DFT results

| compound | symmetry | system | functional | remark | result |
|---|---|---|---|---|---|
| K₂Sn₂O₃ | R3̄m | - | HSE06+D3 | - | E_form -1.52 eV/atom |
| ditungsten boride | I4/mcm | (112)-oriented surface | r2SCAN meta-GGA | - | γ_surf 3.55 J m⁻² |
| Y₂MnFeO₆ | P2₁/c | (211)-oriented surface, on: cation | r2SCAN+U | with the H2O split | H₂O adsorption energy at a metal or metalloid cation site -1.75 eV; adsorption energy difference (H₂O minus NH₃) at a metal or metalloid cation site -0.51 eV |
| Bi₂Ge₃S₆ | R3m | - | r2SCAN+rVV10 | - | V/N 22.9 Å³/atom |
| CsYW₂O₈ | C2/c | - | r2SCAN meta-GGA | - | total magnetic moment per atom 0.00 μB per atom |
| Nd₂NCl₂F | Ibam | - | r2SCAN meta-GGA | - | V/N 19.3 Å³/atom |
| ilmenite-type CuVO₃ | R3̄ | (0001)-oriented surface, slab: large | the study of adsorption in HSE06+D4 (starting from r2SCAN's structures) | - | ΔE_ads(H₂O) at the HSE06-D4 level -0.68 eV; ΔE_ads(NH₃) at the HSE06-D4 level -1.10 eV; E_ads(H₂O) − E_ads(NH₃) (HSE06+D4) 0.42 eV |
| AsS₂ | C2/m | - | HSE06 hybrid DFT | - | theoretical min. direct gap 1.83 eV; theoretical SOC-corrected band gap 1.62 eV |
| CrZr₂₄W₇N₄₈ | Cm | - | r2SCAN meta-GGA | - | bulk modulus B0 188 GPa |
| AgZnGaSe₃ | I4̄2d | - | HSE06 hybrid DFT | - | theoretical band-gap energy 1.50 eV |
| Na₂NiSnO₄ | P2/m | ion: O, by: vacancy, directions: 1 | r2SCAN+U (on a learned potential's structures, which DFT didn't relax again where its forces were small, with any size correction from that potential's own relaxations) | - | activation energy for oxygen migration by the vacancy mechanism along the most favourable path 1.83 eV |
| LuPtGa₅ | P4/mmm | neutral vacant gallium site | r2SCAN meta-GGA | - | vacancy-induced change in total magnetic moment 0.00 μB |
| TiSnSb | Fddd | - | r2SCAN+rVV10 | - | ρ 7.40 g/cm3; decomposition energy (negative if stable) 14 meV per atom; cohesion energy 4.10 eV/atom; N(EF) 0.51 per eV per atom |
| Zr2Nb3Re | R-3m | (01-12) surface | r2SCAN meta-GGA | - | γ_surf 2.45 J m⁻² |
| Cu₂InSe₃ | Cc | (110)-oriented surface | r2SCAN meta-GGA | on the Se side of (110), next to Se | E_ads(dissociated H₂, adjacent fragments, r2SCAN) -0.27 eV |
| TaTe₃ | Cmcm | (010)-oriented surface | r2SCAN+rVV10 | - | γ_surf 0.24 J m⁻² |
| KMnPO4·H2O | Pmn21 | (010) surface | r2SCAN+U | - | γ_surf 0.45 J m⁻² |
| TiIrPt₂ | P4/mmm | - | r2SCAN meta-GGA | - | V/N 14.7 Å³/atom |
| calcite-type cobalt carbonate | - | - | r2SCAN meta-GGA | - | total magnetic moment per atom 0.00 μB per atom |
| Co₄Al₃Ge | R3̄m | - | r2SCAN meta-GGA | - | E_form -0.41 eV/atom |
| ordered Ba₀.₅Sr₀.₅O | R3̄m | - | an optimally tuned hybrid (PBE-based) | - | optimally tuned αSR 24.8 %; quadratic spread of the Wannier function used to tune the functional 1.50 Å² |
| CaMg₁₂ | I4/mmm | - | r2SCAN meta-GGA | - | bulk modulus B0 37 GPa |
| Sr2BiV3O11 | P-1 | - | r2SCAN+U | - | V/N 14.4 Å³/atom |
| ordered ZnSe₀.₂₅S₀.₇₅ | I4̄2m | (102)-oriented surface | r2SCAN meta-GGA | - | γ_surf 0.51 J m⁻² |